DFT results

When the Ca-Mg-Ga compound CaMgGa3 in No. 119 is calculated with r2SCAN, the formation energy is -0.4 eV per atom.
When HgZn2Se3 in Imm2 is calculated with PBEsol (remark: without LO-TO splitting), the highest zone-center phonon frequency is 221 cm⁻¹.
We ran PBEsol on PbSi4C5 in No. 82 and found that its static dielectric constant is 13.
When the hafnium titanium niobium nitride HfTi2NbN4 in No. 25 (lattice parameters set to HfZr2NbN4 values) is calculated with HSE06, the calculated band gap is 0.0 eV.
We ran r2SCAN on TeSe3O12 in No. 3 (+3% shear, axes [001] and [010]) and found that its static dielectric constant is 13.
When the lead molybdenum fluoride PbMoF6 in No. 148 is calculated with r2SCAN (remark: doubtful: it relaxed to a cell whose proportions differ from the given one's by over 8%), the calculated band gap is 0.4 eV.
We ran PBEsol on In2TeS in No. 31 (+2% axial strain along [001] at fixed cross-section) (remark: doubtful: it relaxed to a cell whose proportions differ from the given one's by over 8%) and found that its static dielectric constant is 25.
When the silver cadmium aluminum selenide AgCdAlSe3 in No. 8 is calculated with PBEsol (remark: doubtful: the gap is so narrow that the bands may be inverted), the hole mass (harmonic mean over directions) is 0.811 m_e.